Computed values

ωB97M-V//ωB97X-D3(BJ) predicts that the gas-phase dissociative electron attachment e⁻ + GeH2(NHMe2) → GeH(NHMe2)⁻ (as loosely held pieces) + H (remark: not checked against measurements) has a thermochemical onset at 0 K of 2.72 eV. rev-vdW-DF2 gives cleavage of hydrogen from surface-bound CH₃CH, with CH₂CH and H both staying adsorbed, on Al₃Ti(110) terminated by aluminum (remark: not checked against measurements) a Δ_rE for separately adsorbed species of 0.41 eV. r²SCAN gives Al₀.₆₇Sc₀.₃₃N (wurtzite), Ga content 8.33% of cation sites (single-domain (0001) epitaxial film, +3% biaxial strain, alloy modeled by one Al₂₈Sc₁₆Ga₄N₄₈ SQS) (remark: not checked against measurements) a stiffness coefficient C11 of 282 GPa, a stiffness coefficient C12 of 128 GPa, a stiffness coefficient C13 of 125 GPa, a stiffness coefficient C33 of 150 GPa and a stiffness coefficient C44 of 120 GPa. r²SCAN predicts that polar orthorhombic (Pca21) ZrO₂ with Ca on 3.12% of the cation sites and compensating vacancies on 1.56% of the O sites ((001) thin film under +2% epitaxial strain, equal biaxial, one Zr₃₁CaO₆₃ SQS supercell, single-domain, Cartesian 1 along the longest lattice vector of the polar cell, 3 along +P with fluorite as the zero of polarization) (remark: not checked against measurements) has a piezoelectric modulus d33,f of a laterally clamped film along the surface normal of -5.90 pm/V.